Calculated properties

| compound | space group | system | functional | remark | result |
|---|---|---|---|---|---|
| hexagonal GeO₂ | - | (101̄1) slab, film thickness 10.5 Å | WC | - | ionization potential (IP) 7.37 eV |
| hexagonal intermetallic NbCu | P6₃/mmc | (101̄0) slab, film thickness 10.3 Å | DFT-PBE | doubtful: it includes the strain energy of another functional's geometry | γ_surf 1.35 J/m2 |
| rock-salt SSc | Fm3̄m | (0 0 1) slab, film thickness 12.9 Å | DFT (LDA) | - | workfunction 3.06 eV |
| trigonal Cd₃Se₂Te | P3m1 | - | DFT-PBE | - | E_form -0.55 eV per atom |